Calculated properties

The recoil ejection of F from the surface of F-substituted monolayer MoS2 (1.4 F per nm² on S sites) (F atom 0.27 Å below the topmost atom, with 3 F-Mo bonds to the surface, 5.063 eV recoil along the outward surface normal, 1.40 nm² cell, 0 K, single trajectory) was studied in r2SCAN molecular dynamics (remark: the fragment may still share charge with the slab where its flight was stopped), where its kinetic energy of the F along the normal (at 7.73 fs) equals 4.21 eV, its kinetic energy of the F along the normal (at 16.59 fs) equals 2.96 eV, its kinetic energy of the F along the normal (at 25.3 fs) equals 2.18 eV, its kinetic energy of the F along the normal (at 37.49 fs) equals 1.59 eV, its kinetic energy of the F along the normal (at 51.49 fs) equals 1.24 eV and its kinetic energy of the F along the normal (at 64.27 fs) equals 1.09 eV.